{"compound": "NaMgGeSe3", "space_group": "No. 162", "method": "r2SCAN+rVV10", "atomic volume [Å³ per atom]": 23.8}
{"compound": "PuCo3", "space_group": "No. 12", "method": "r2SCAN meta-GGA", "atomic volume [Å³ per atom]": 14.3}
{"compound": "C15b Laves phase CaMgNi4", "system": "H at an interstitial site (H_i)", "method": "r2SCAN meta-GGA", "binding energy Eb of one inserted H atom [eV]": 0.31, "V(host + one H atom) − V(host) [Å3]": 5.3, "ΔM_tot of the cell on adding one H atom [μB]": -0.65}
{"compound": "cubic BaSnO3", "space_group": "No. 221", "method": "HSE06 hybrid DFT", "theoretical minimum direct band gap [eV]": 3.08, "experimental value": "smallest direct gap 3.5 eV (single crystal, onset of direct absorption, approximate, ellipsometry)"}